[PBEsol] molybdenum(VI) oxide (No. 166) (remark: doubtful): density of electronic states g(E) within roughly 0.4 eV on either side of the Fermi level = 0.199 states/eV per atom
[PET-OMat-S (machine-learned potential)] dicobalt boride (No. 140), (101)-oriented surface, film thickness 4.8 Å: γ_surf = 2.7 J/m2
[PBE] PbCdTe₂ (No. 166) (remark: doubtful: it includes the strain energy of another functional's geometry): E_f = -0.3 eV atom⁻¹
[PBEsol] TiNbC2 (R-3m), (11-20) surface, 4.6 Å film: γ_surf = 3.8 J/m2
[PBEsol] tetragonal hafnia, (100)-oriented surface, film thickness 3.6 Å: γ_surf = 1.0 J/m2
[r2SCAN+rVV10] ZnHgTe₂ (No. 160), (11-20)-oriented surface, film thickness 4.5 Å: calculated bandgap energy = 1.9 eV
[PBE] Ru₂Ir (No. 71), (100)-oriented surface, film thickness 6.8 Å: γ_surf = 2.9 J/m2
[r2SCAN] GaBP2 (R3m): cell volume per atom = 16 A^3/atom
[PET-OMat-S+D3(BJ) (machine-learned potential)] zinc-blende indium(III) phosphide, neutral point defect P(In), 32-atom host supercell, In-rich regime: formation energy = 2.4 eV
[PBE] rutile-type ruthenium(IV) oxide, neutral point defect V(O), 24-atom host supercell, Ru-rich regime: formation energy = 2.0 eV
[GFN1-xTB (tight binding)] Pb₄TeSe₃ (No. 221): cell volume per atom = 27 A^3/atom
[PBE] wurtzite copper iodide, point defect Te(I), 1 in every 18 substituted (remark: doubtful): avg. dopant–NN distance (4 neighbors) = 2.510 Å
[PBEsol] rutile (titania), neutral point defect V(O), 24-atom simulation cell: average outward displacement of the defect's nearest neighbors = 0.333 Å, maximum host-atom displacement Δr_max = 0.395 Å
[Stillinger-Weber (force field)] Zn₂TeS (No. 115): cell volume per atom = 24 A^3/atom
[r2SCAN+D3(BJ)-ATM+SOC] Th2Ga (I4/mcm), neutral Ga vacancy, 24-atom cell, Th-rich (remark: doubtful: it includes the strain energy of another functional's geometry): formation energy = 0.9 eV
[PBE] AgAlSeTe (Cc), (010) surface, 13.2 Å film: CBM depth below vacuum = 4.0 eV
[PBEsol] WMoGe2Si2 (C2/m), (100) surface, 16.0 Å film: γ_surf = 2.2 J/m2
[PBEsol] TiCoCu₂ (No. 47), (110)-oriented surface, film thickness 8.7 Å (remark: doubtful): E_vac − E_F = 4.5 eV
[PBEsol] rock-salt InSe (Fm-3m): cell volume per atom = 24 A^3/atom
[AM05] In₂Al₂Se₃Te₃, neutral point defect Te(In) (5-fold site) in a sheet, 20-atom supercell, referenced to the pure elements (remark: doubtful: it includes the strain energy of another functional's geometry): formation energy = 1.4 eV
[PBEsol] Zr₃Ge₃N₈ (No. 166), point defect C(N) (next to 3 Ge and 1 Zr), 1 in every 16 substituted: energy of substitution = 3.5 eV
[PET-MAD-S 1.6 (machine-learned potential)] L10 TiGa: E_f = -0.5 eV atom⁻¹
[PBEsol] Ti₈C₅ (No. 166), neutral point defect V(C) (site 3 of 3), 26-atom simulation cell: density of electronic states g(E) within roughly 0.4 eV on either side of the Fermi level = 0.584 states/eV per atom
[r2SCAN] CdCl2 (R-3m), sheet, 1 layer: conduction-band effective mass = 0.47 m0